Calculated properties

Compound; Symmetry; Functional; Remark; Result
Cd6PtO8; Fm-3m, no. 225; DFT-HSE06; -; "κ_lat (a axis, 300 K, HSE06 BTE) 4.70 W/(m·K); b-axis lattice thermal conductivity at 300 K (HSE06, phonon BTE) 4.70 W/(m·K); lattice thermal conductivity along the c axis at 300 K (BTE, HSE06) 4.70 W/(m·K); Λ at κ_cum/κ_L = 0.5 (HSE06 phonon BTE, 300 K) 50.2 nm; isotopically pure mean κ_L at 300 K (HSE06, BTE) 4.73 W/(m·K); Γ_4ph/Γ_total of heat-carrying modes (300 K, BTE, HSE06) 9.8 %"
La2InN; Cmcm; DFT-HSE06; "without scattering by electrons; metallic, and in good metals electrons carry most of the heat; the lattice part leaves out scattering by electrons, so may be too high"; "κ_lat (a axis, 300 K, HSE06 BTE) 2.90 W/(m·K); b-axis lattice thermal conductivity at 300 K (HSE06, phonon BTE) 1.71 W/(m·K); lattice thermal conductivity along the c axis at 300 K (BTE, HSE06) 3.93 W/(m·K); isotopically pure mean κ_L at 300 K (HSE06, BTE) 2.85 W/(m·K); highest principal lattice thermal conductivity at 300 K from the Peierls–Boltzmann equation with the HSE06 hybrid functional 3.93 W/(m·K)"
SrV4O9; P4/n, no. 85; DFT-HSE06; without scattering by spins; "κ_lat (a axis, 300 K, HSE06 BTE) 7.80 W/(m·K); b-axis lattice thermal conductivity at 300 K (HSE06, phonon BTE) 7.80 W/(m·K); lattice thermal conductivity along the c axis at 300 K (BTE, HSE06) 2.87 W/(m·K); isotopically pure mean κ_L at 300 K (HSE06, BTE) 6.20 W/(m·K); highest principal lattice thermal conductivity at 300 K from the Peierls–Boltzmann equation with the HSE06 hybrid functional 7.80 W/(m·K)"
RaZnOSe; Cmcm, no. 63; DFT-HSE06; -; "κ_lat (a axis, 300 K, HSE06 BTE) 1.85 W/(m·K); b-axis lattice thermal conductivity at 300 K (HSE06, phonon BTE) 1.27 W/(m·K); lattice thermal conductivity along the c axis at 300 K (BTE, HSE06) 2.61 W/(m·K); Λ at κ_cum/κ_L = 0.5 (HSE06 phonon BTE, 300 K) 12.2 nm; isotopically pure mean κ_L at 300 K (HSE06, BTE) 1.93 W/(m·K); Γ_4ph/Γ_total of heat-carrying modes (300 K, BTE, HSE06) 17.9 %"
pyrochlore Ca2Sb2O7; -; DFT-HSE06; -; "κ_lat (a axis, 300 K, HSE06 BTE) 11.04 W/(m·K); b-axis lattice thermal conductivity at 300 K (HSE06, phonon BTE) 11.04 W/(m·K); lattice thermal conductivity along the c axis at 300 K (BTE, HSE06) 11.04 W/(m·K); Λ at κ_cum/κ_L = 0.5 (HSE06 phonon BTE, 300 K) 65.6 nm; isotopically pure mean κ_L at 300 K (HSE06, BTE) 11.16 W/(m·K); Γ_4ph/Γ_total of heat-carrying modes (300 K, BTE, HSE06) 6.3 %"
La2SnTe; C2/c, no. 15; DFT-HSE06; "without scattering by electrons; metallic, and in good metals electrons carry most of the heat; the lattice part leaves out scattering by electrons, so may be too high"; "κ_lat (a axis, 300 K, HSE06 BTE) 13.86 W/(m·K); b-axis lattice thermal conductivity at 300 K (HSE06, phonon BTE) 12.14 W/(m·K); lattice thermal conductivity along the c axis at 300 K (BTE, HSE06) 13.94 W/(m·K); isotopically pure mean κ_L at 300 K (HSE06, BTE) 13.69 W/(m·K); highest principal lattice thermal conductivity at 300 K from the Peierls–Boltzmann equation with the HSE06 hybrid functional 14.03 W/(m·K)"
PtTeO4; C2/c; DFT-HSE06; -; "κ_lat (a axis, 300 K, HSE06 BTE) 9.25 W/(m·K); b-axis lattice thermal conductivity at 300 K (HSE06, phonon BTE) 7.69 W/(m·K); lattice thermal conductivity along the c axis at 300 K (BTE, HSE06) 6.49 W/(m·K); Λ at κ_cum/κ_L = 0.5 (HSE06 phonon BTE, 300 K) 74.2 nm; isotopically pure mean κ_L at 300 K (HSE06, BTE) 7.95 W/(m·K); Γ_4ph/Γ_total of heat-carrying modes (300 K, BTE, HSE06) 9.8 %"
ZnNiGe2O6; C2/c, no. 15; DFT-HSE06; without scattering by spins; "κ_lat (a axis, 300 K, HSE06 BTE) 4.92 W/(m·K); b-axis lattice thermal conductivity at 300 K (HSE06, phonon BTE) 5.01 W/(m·K); lattice thermal conductivity along the c axis at 300 K (BTE, HSE06) 7.12 W/(m·K); isotopically pure mean κ_L at 300 K (HSE06, BTE) 6.09 W/(m·K); highest principal lattice thermal conductivity at 300 K from the Peierls–Boltzmann equation with the HSE06 hybrid functional 9.00 W/(m·K)"
InAlAs2; R3m, no. 160; DFT-HSE06; -; "κ_lat (a axis, 300 K, HSE06 BTE) 28.70 W/(m·K); b-axis lattice thermal conductivity at 300 K (HSE06, phonon BTE) 28.70 W/(m·K); lattice thermal conductivity along the c axis at 300 K (BTE, HSE06) 21.70 W/(m·K); Λ at κ_cum/κ_L = 0.5 (HSE06 phonon BTE, 300 K) 177.6 nm; isotopically pure mean κ_L at 300 K (HSE06, BTE) 26.42 W/(m·K); Γ_4ph/Γ_total of heat-carrying modes (300 K, BTE, HSE06) 11.8 %"
ZnBe2Te3; Cc; DFT-HSE06; -; "κ_lat (a axis, 300 K, HSE06 BTE) 18.88 W/(m·K); b-axis lattice thermal conductivity at 300 K (HSE06, phonon BTE) 16.89 W/(m·K); lattice thermal conductivity along the c axis at 300 K (BTE, HSE06) 18.47 W/(m·K); Λ at κ_cum/κ_L = 0.5 (HSE06 phonon BTE, 300 K) 229.1 nm; isotopically pure mean κ_L at 300 K (HSE06, BTE) 19.57 W/(m·K); Γ_4ph/Γ_total of heat-carrying modes (300 K, BTE, HSE06) 7.2 %"
Li2MnV(PO4)2F2; P-1, no. 2; DFT-HSE06; without scattering by spins; "κ_lat (a axis, 300 K, HSE06 BTE) 2.29 W/(m·K); b-axis lattice thermal conductivity at 300 K (HSE06, phonon BTE) 3.49 W/(m·K); lattice thermal conductivity along the c axis at 300 K (BTE, HSE06) 2.69 W/(m·K); isotopically pure mean κ_L at 300 K (HSE06, BTE) 2.65 W/(m·K); highest principal lattice thermal conductivity at 300 K from the Peierls–Boltzmann equation with the HSE06 hybrid functional 3.57 W/(m·K)"
BiRhTe; P213; DFT-HSE06; -; "κ_lat (a axis, 300 K, HSE06 BTE) 11.78 W/(m·K); b-axis lattice thermal conductivity at 300 K (HSE06, phonon BTE) 11.78 W/(m·K); lattice thermal conductivity along the c axis at 300 K (BTE, HSE06) 11.78 W/(m·K); Λ at κ_cum/κ_L = 0.5 (HSE06 phonon BTE, 300 K) 132.9 nm; isotopically pure mean κ_L at 300 K (HSE06, BTE) 11.94 W/(m·K); Γ_4ph/Γ_total of heat-carrying modes (300 K, BTE, HSE06) 2.9 %"
SrAlO(BO3); Cccm, no. 66; DFT-HSE06; -; "κ_lat (a axis, 300 K, HSE06 BTE) 1.65 W/(m·K); b-axis lattice thermal conductivity at 300 K (HSE06, phonon BTE) 1.04 W/(m·K); lattice thermal conductivity along the c axis at 300 K (BTE, HSE06) 3.03 W/(m·K); Λ at κ_cum/κ_L = 0.5 (HSE06 phonon BTE, 300 K) 3.3 nm; isotopically pure mean κ_L at 300 K (HSE06, BTE) 1.93 W/(m·K); Γ_4ph/Γ_total of heat-carrying modes (300 K, BTE, HSE06) 28.9 %"
Na2Lu2B2TeO10; P21/c, no. 14; DFT-HSE06; -; "κ_lat (a axis, 300 K, HSE06 BTE) 2.80 W/(m·K); b-axis lattice thermal conductivity at 300 K (HSE06, phonon BTE) 2.78 W/(m·K); lattice thermal conductivity along the c axis at 300 K (BTE, HSE06) 4.18 W/(m·K); Λ at κ_cum/κ_L = 0.5 (HSE06 phonon BTE, 300 K) 27.8 nm; isotopically pure mean κ_L at 300 K (HSE06, BTE) 3.22 W/(m·K); Γ_4ph/Γ_total of heat-carrying modes (300 K, BTE, HSE06) 9.1 %"
Be2SnGeP4; I-4, no. 82; DFT-HSE06; -; "κ_lat (a axis, 300 K, HSE06 BTE) 43.93 W/(m·K); b-axis lattice thermal conductivity at 300 K (HSE06, phonon BTE) 43.93 W/(m·K); lattice thermal conductivity along the c axis at 300 K (BTE, HSE06) 37.72 W/(m·K); Λ at κ_cum/κ_L = 0.5 (HSE06 phonon BTE, 300 K) 452.4 nm; isotopically pure mean κ_L at 300 K (HSE06, BTE) 50.27 W/(m·K); Γ_4ph/Γ_total of heat-carrying modes (300 K, BTE, HSE06) 5.0 %"
TmCu3S3; R-3, no. 148; DFT-HSE06; -; "κ_lat (a axis, 300 K, HSE06 BTE) 1.36 W/(m·K); b-axis lattice thermal conductivity at 300 K (HSE06, phonon BTE) 1.36 W/(m·K); lattice thermal conductivity along the c axis at 300 K (BTE, HSE06) 1.31 W/(m·K); Λ at κ_cum/κ_L = 0.5 (HSE06 phonon BTE, 300 K) 20.5 nm; isotopically pure mean κ_L at 300 K (HSE06, BTE) 1.35 W/(m·K); Γ_4ph/Γ_total of heat-carrying modes (300 K, BTE, HSE06) 23.0 %"